monoclinic Cd2Sn2As3Sb (space group C2)
functional: HSE
formation energy: -0.2 eV/atom

tetragonal In2PtAg (space group P4/mmm)
functional: r²SCAN
formation energy: -0.2 eV/atom

tetragonal Pt4SO3 (space group I-42m)
functional: r²SCAN
formation energy: -0.4 eV/atom

hexagonal BaSr5Zr6O18 (space group P-6m2)
functional: MACE-MPA-0 (machine-learned potential)
formation energy: -3.3 eV/atom

rhombohedral Ga3AlAs3Sb (space group R3m)
functional: HSE
formation energy: -0.4 eV/atom

Ti3In (space group Pmmn)
functional: HSE
remark: doubtful: it includes the strain energy of another functional's geometry
formation energy: -0.2 eV/atom

tetragonal Y4ZrAl5 (space group P4/mmm)
functional: HSE
formation energy: -0.5 eV/atom

CuInTe2 (space group R3m)
functional: PET-MAD-S 1.6 (machine-learned potential)
formation energy: -0.3 eV/atom
experiment: CuInTe2 (I-42d): formation enthalpy -107.1 kJ/mol, or -0.2775 eV/atom